ordered Ga₀.₅Al₁.₅O₃ [No. 146], temperature: 300 by Boltzmann equation in the hybrid HSE06 => orientation-averaged phonon thermal conductivity at 300 K calculated with the HSE06 hybrid functional 18.3 W/(m K), smallest principal value of the HSE06 BTE lattice thermal conductivity tensor at 300 K 17.84 W/(m K), κL,max/κL,min at 300 K (HSE06, BTE) 1.08, HSE06-BTE average phonon linewidth normalized by frequency at 300 K 1.04 %, wave-like tunneling fraction of κL at 300 K from the Boltzmann transport equation with HSE06 2.51 %
Cs3GaO3 [C2/m] by r2SCAN+U => calculated energy gap 3.45 eV